Calculated properties

When the aqueous-phase ligand substitution [Ge(H2O)4]²⁺ + HPO4²⁻ → [Ge(H2PO4)(OH)(H2O)] + 2 H2O (ligand, in any protonation state: phosphate) is calculated with r2SCAN-D4/SMD//B3LYP-D4 with no outer waters (remark: the same calculation in ωB97M-V/SMD missed its lab check; the method's mean absolute error on like measurements is 10.1 log units), the log10 of the binding constant at 25 °C is 32.2. We ran r2SCAN ΔSCF on r2SCAN+rVV10 geometries on an O atom (bonded to N, and to Zr of the surface) of intact adsorbed N2O on clean monoclinic ZrO2(-111) surface (coverage 0.75 per nm²) (remark: its lab check passed, but had no case like this) and found that its initial-state part of the O 1s shift (relative to the substrate's own line) is 3.80 eV. We ran PBEsol + Landauer transport on P at the Σ13 (431)[-111] symmetric tilt grain boundary in fcc Cu (substituting for Cu, 1.02 solute atoms per nm²) (remark: the same calculation in r2SCAN missed its lab check on pure metals' clean boundaries; may not be converged) and found that its specific resistance added to the clean boundary's is 0.077 fΩ m², its specific resistance is 0.218 fΩ m², its mean electron reflection probability is 20.1 % and its Landauer conductance per area is 0.9244 ×10¹⁵ S/m². When substitutional gold adjacent to iron in an interstitial position (Au_Si–Fe_i) in Si (charge 0, spin 3/2, about Cs symmetry, nucleus: Si with 3 Si at 2.33 to 2.34 Å, 1 Au at 2.42 Å and 1 Fe at 2.91 Å, 2.91 Å from the atom with the most spin) is calculated with PBEsol on HSE06 geometries (remark: another electronic state than HSE06's; not a gapped ground state in this method), the net spin on the atom (in its Voronoi cell) is 0.074 electrons. When the reaction O-GaMe2* + Me2NNH2 → O-GaMe(NHNMe2)* + CH4 (co-reactant's ligand exchange; following O-H* + GaMe3 → O-GaMe2* + CH4; the grafted Ga is bonded to one O and one OH of the surface) on low-cristobalite SiO2(101) carrying 4.9 single (Q³) SiOH groups per 100 Å² (1.63 nm² cell) is calculated with HSE06-D3(BJ)//r2SCAN+rVV10 with a ωB97M-V cluster correction (remark: not checked against measurements; includes a rearrangement of the surface), the adsorption energy before reaction (negative if bound) is -1.27 eV. When the reaction O-Zr(C5H5)(NMe2)2* + H2O → O-Zr(C5H5)(NMe2)(OH)* + HNMe2 (co-reactant's ligand exchange; following O-H* + ZrCp(NMe2)3 → O-Zr(C5H5)(NMe2)2* + HNMe2; the grafted Zr is bonded to two O and one OH of the surface) on monoclinic HfO2(001) bearing 7.6 bridging OH per nm² (hydroxylated) (1.06 nm² cell) is calculated with transition-state theory on HSE06-D3(BJ)//r2SCAN+rVV10 (remark: r2SCAN+rVV10 missed its lab check on barriers; a higher saddle may lie on the way; the barrier may be largely the molecule's release from another site), the log10 of the rate constant of crossing the barrier in s⁻¹ (from the adsorbed state, 300 °C) is 6.0 and the log10 of the rate constant of crossing the barrier in s⁻¹ (from the adsorbed state, 400 °C) is 7.0. When the O interstitial near the SiO2/4H-SiC(11-20) interface (0.8 Å into the amorphous SiO2 from interface 1, bonded to 2 Si at charge +1, bonded to 2 Si at charge -2) is calculated with TASK (remark: one site in one model; its rebonding leaves an atom further out short of a bond; the defect moves or rebonds away from this site; a charge may be bound only by the small cell; its depth differs with its charge; the same calculation in HSE06 missed its lab check), the effective correlation energy U (charge 0) is -0.08 eV. When an O atom (neighbours Zn at 1.95 Å (which has 4 O), Zn at 1.98 Å (3 O), In at 2.08 Å (5 O), Zn at 2.23 Å (5 O); 2.74 Å from the defect) at an O vacancy with one H 4.2 Å away (charge -1; as H on metal; the missing O was bonded to 2 In, 1 Ga and 1 Zn; the metals nearest to the vacant site are In at 1.6 Å, In at 2.0 Å, Zn at 2.2 Å, Ga at 3.3 Å and Ga at 3.4 Å) in amorphous-phase InGaZnO4 is calculated with r2SCAN ΔSCF (remark: not checked against measurements; a learned potential made the glass; metals trap two of the electrons, and in HSE06 such forms are almost never as stable as charge +1; without the cell's charged background, about 0.2 eV higher per unit of positive charge), the core-level O 1s binding-energy shift (relative to its element's mean in the defect-free film) is -0.33 eV. We ran binary-encounter-Bethe (BEB) theory on G0W0 levels//ωB97X-D3(BJ) on gaseous Si(O)Me2 (name: dimethyloxosilicon) (remark: not checked against measurements) and found that its total electron-impact ionization cross section at 100 eV is 10.7 Å², its total electron-impact ionization cross section at 200 eV is 8.53 Å², its total electron-impact ionization cross section at 500 eV is 5.00 Å² and its total electron-impact ionization cross section at 1000 eV is 3.03 Å². We ran r2SCAN meta-GGA on an oxygen vacancy adjacent to hydrogen in an interstitial position (V_O–H_i) in cubic Sc2O3 (charge +1, C1 symmetry) (remark: the H fills the vacancy) and found that its mean distance from H to 4 Sc neighbours (for the defect's H) is 2.222 Å and its net spin moment is 0 μB. When the reaction Si-O + NH3 → Si-NH2 + H-O of one molecule with one Si-O bond in vitreous HfSiO4 (at one 1.59 Å bond picked for a low transition state, with the attacked Si bonded to 4 O, and the leaving O to 1 Si and 1 Hf at an angle of 117° to the bond) is calculated with rev-vdW-DF2 on r2SCAN+rVV10 geometries (remark: not checked against measurements; a learned potential made the glass; other bonds change too; the search is unsure in glasses with a metal), the energy of the molecule beside the bond before it reacts (relative to the free gas and the empty glass) is -1.49 eV. When the aqueous reaction with reactants NH2OH and Ge(OH)(SiH3)3 and products Ge(OH)(ONH2)(SiH3)2 and SiH4 (undissociated molecules at 1 mol/L in pure water, no explicit solvent) is calculated with r2SCAN-D4/SMD//B3LYP-D4 (remark: checked against only a few measurements), the Gibbs energy of reaction at 25 °C is -17.0 kJ/mol. When H on N's site in BN in F-43m (neutral, H relaxed off the site, 1e20 defects/cm³) is calculated with PBEsol (partly with r2SCAN force constants) + T-matrix and Boltzmann transport (remark: the same calculation in r2SCAN missed its lab check; from a small supercell, whose images affect the defect strongly; rough, as a distortion around the defect is nearly unstable), the lattice thermal conductivity at 300 K (free paths limited by boundaries to 20 nm) is 51.6 W/(m K), the lattice thermal conductivity at 300 K (free paths limited by boundaries to 100 nm) is 109 W/(m K) and the lattice thermal conductivity at 300 K (free paths limited by boundaries to 1000 nm) is 171 W/(m K). We ran r2SCAN on HSE06 geometries on substitutional sulfur on the phosphorus site adjacent to an indium vacancy (S_P–V_In) in InP (charge 0, spin 1, about Cs symmetry, nucleus: P with 4 In at 2.56 Å, 4.05 Å from the atom with the most spin, mean of 2 alike) (remark: the ground state is unsure) and found that its net spin on the atom (in its Voronoi cell) is 0.046 electrons. When interstitial O at the 1/2⟨111⟩ 71° mixed dislocation in Nb in Im-3m (Burgers vector 1/2⟨111⟩, line along ⟨111⟩, glide plane (110), one defect per 8.5 Å of line) is calculated with DFT (PBEsol), the distance from O to its nearest atom (at the core) is 2.11 Å, the Löwdin charge of O (at the core) is -0.54 e, the distance of its best site from the core's centre is 2.7 Å and the excess Voronoi volume of its best site in the clean core is 3.0 %. When the reaction Rh(MeCp)(chd)* → Rh(MeCp)* + chd* on Rh(111) precovered with 10.2 H per nm² (1.57 nm² cell, chd: 1,3-cyclohexadiene) is calculated with harmonic transition-state theory on optB88-vdW//rev-vdW-DF2 (remark: the same calculation in rev-vdW-DF2 missed its lab check on clean surfaces' barriers; any barrier to entering the layer is left out; the saddle is mainly another motion than the bond's breaking; may be too fast, as any rise to the separated fragments isn't counted), the log10 of the reaction probability per collision from the gas (300 °C, if the layer doesn't block it) is -4.7.